We ran r²SCAN+rVV10 on a surface Zr atom (bonded to 6 O, and to O of the adsorbate; 1.3 Å below the adsorbate-free surface's top heavy atom; one of 2 alike) beside reacted acetic acid (split into C2H3O2 (on Zr) and H (on O)) on clean m-ZrO2(-111) (coverage 0.75 per nm²) (remark: other products may be lower) and found that its minimum Zr–O bond length is 2.06 Å, its largest bonded Zr–O distance is 2.23 Å and its zirconium–oxygen bond distance to the adsorbate is 2.19 Å.